Simulation summary

Na2Ca2NCl3 (R-3m) by HSE06 => calculated Eg 3.37 eV
Y3CdC (Pm-3m) by r²SCAN+rVV10 => V/N 23.8 Å³/atom
MgAsH (No. 40) by HSE06 => calculated Eg 2.46 eV
LuAgS2 (I41md) by r²SCAN+rVV10 => min. optical phonon freq. 9 cm-1, maximum vibrational wavenumber 324 cm-1
Tl4SrV2O8 (No. 4) by r²SCAN+rVV10 => calculated Eg^dir 2.97 eV
AgCuWSe4 (No. 23) by r²SCAN+D4 => me* 2.04 mₑ
Mg2HgGa (No. 225), wavelength: 800, thickness: 10 by PBEsol => smallest principal plasma frequency ħω_p 9.92 eV, reflectance at 800 nm 96 %, plasmonic quality factor −ε1/ε2 at 800 nm 7.63, lightness L* 90, a* value 16, colour coordinate b* 10
CsNbB2O6 (No. 31) by r2SCAN (remark: without LO-TO splitting) => highest optical phonon frequency at Γ 1519 cm-1
B2C2O7 (No. 155) by r2SCAN => V/N 9.9 Å³/atom
SiS4 (No. 141), gap: HSE06, wavelength: 589, thickness: 500 by r²SCAN+rVV10 => calculated Kane energy parameter of the lowest vertical band-to-band transition 0.00 eV
LiRe2 (P63/mmc) by r2SCAN => total magnetic moment per atom 0.00 μB per atom
Cu3VTe3Se (No. 160) by r2SCAN => V/N 24.7 Å³/atom
CuCo3O4 (No. 12) by r²SCAN+U => D_calc 6.49 g/cm^3, E_compound − E_competing phases 35 meV per atom
SrIrH7 (P21212) by r²SCAN+rVV10 => V/N 9.5 Å³/atom
Ba2NiH6 (No. 12) by G0W0@r²SCAN, before the exciton => calculated G0W0 band gap without excitonic effects 2.98 eV
Hg2O (No. 164) by r²SCAN+rVV10 => heat of formation -0.22 eV per atom
K2GeO3 (Cmc21) by r2SCAN => D_calc 3.05 g/cm^3, crystal binding energy relative to isolated atoms 4.27 eV per atom; vs measured: K2GeO3 (phase not stated): density = 3.4 g/cm³ (294.65 K)
Ba2PdTiO6 (No. 225) by r2SCAN => V/N 12.8 Å³/atom
spinel Y2CdS4, temperature: 300 by r2SCAN => LTC in the direction of easiest heat flow at 300 K from the phonon Boltzmann equation at the r2SCAN level 6.03 W/m-K, directionally averaged lattice thermal conductivity κl at 300 K for a monoisotopic composition (Peierls–Boltzmann equation, r2SCAN) 6.05 W/m-K, Γ_4ph/Γ_total of heat-carrying phonons at 300 K (r2SCAN, BTE) 8 %, thermal-conductivity-weighted median phonon mean free path at 300 K from r2SCAN BTE calculations 163.4 nm, κL along a at 300 K (BTE, r2SCAN) 6.03 W/m-K, b-axis lattice thermal conductivity at 300 K from the Boltzmann transport equation with r2SCAN 6.03 W/m-K
LiSi6S (R-3m) by HSE06 => calculated Eg 1.26 eV
KNa2Cu3Bi2 (No. 166) by r2SCAN => V/N 25.2 Å³/atom
Sc2(CN2)3 (No. 193), gap: HSE06, wavelength: 589, thickness: 500 by r²SCAN with independent particles and HSE06's gap => polarization anisotropy of the absorption onset 0.27 eV, α at λ = 589 nm 0.00 per μm, theoretical maximum solar cell efficiency for a film 500 nm thick 0.0 %, electronic contribution to the relative permittivity at the independent-particle level 4.14, Abbe number (νd) 16.8
CsCuICl2 (I4/mcm) by r²SCAN+rVV10, from the optical spectrum => free-carrier plasma energy 2.16 eV
KPd2S3 (No. 166) by r2SCAN => heat of formation -0.72 eV per atom